According to DFT (r2SCAN), HfGa12 (space group Fm-3m) has a reflectivity R(λ = 589 nm) of 65.58 %, a n(589 nm) of 3.790, an optical extinction coefficient at a wavelength of 589 nm of 4.594, a n(193 nm) of 0.526 and an optical extinction coefficient at a wavelength of 193 nm of 2.167.
According to r²SCAN+SOC, hexagonal strontium nickelate (space group P63/mmc) ((11-20) in-plane biaxial strain of +0.8%) has a cell volume per atom of 12.0 Å^3/atom.
At the hybrid DFT (HSE06) level, Hf4Ru5Zn (space group P4/mmm) shows a ΔHf of -0.83 eV atom⁻¹.
At the rVV10 level, CH3N3O2Se (space group P-1) (6 GPa) shows a lowest optical phonon frequency at Γ (imaginary shown as negative) of 56.23 cm^-1.
At the GFN1-xTB (tight binding) level, Pb3ZnTe4 (space group R-3m) shows a cell volume per atom of 28.7 Å^3/atom.
According to DFT (r2SCAN), MnRh5 (space group Cmmm) has an electronic density of states near the Fermi level (within about 0.2 eV) of 1.095 states/eV per atom, a spin polarization P close to the Fermi level of 24.85 % and a largest local magnetic moment (spin contribution) of 3.706 Bohr magnetons.
According to PET-OMAD-S (machine-learned potential), SrLaCu2Ge12 (space group I4/mmm) has a ΔHf of -0.10 eV atom⁻¹.
According to DFT (r2SCAN), titanium digermanide (space group Pnma) (in the WGe2 lattice) (remark: doubtful: a control may not isolate what it is meant to, or may not be quite as described) has an electronic density of states near the Fermi level (within about 0.4 eV) of 0.363 states/eV per atom.